Computed values

transition-state theory on r2SCAN+rVV10 run on amorphous Al2O3 with 7.2 OH per nm², reaction O-H* + AlMe3 → O-AlMe2* + CH4 (AlMe3 = trimethylaluminium) at a full inhibitor layer of (dimethylamino)trimethylsilane (bound by SiMe3(NMe2) + H* → SiC3H9* + C2H7N; 2.7 per nm²), less one molecule per cell,, 1.11 nm² cell, gas at 10 Pa (remark: not checked against measurements; one patch of a glass that a learned potential made; the slab has a lower form; with estimated vibrations) finished: Arrhenius activation energy of the reaction from the adsorbed state (250 °C) = 0.16 eV, log10 of the prefactor of the reaction from the adsorbed state in s⁻¹ (250 °C) = 13.1, log10 of the rate constant of the reaction from the adsorbed state in s⁻¹ (250 °C) = 11.5, log10 of the reverse rate constant in s⁻¹ (250 °C) = -7.0, Arrhenius activation energy of desorption of the gaseous product (250 °C) = 0.13 eV, log10 of the prefactor of desorption of the gaseous product in s⁻¹ (250 °C) = 13.1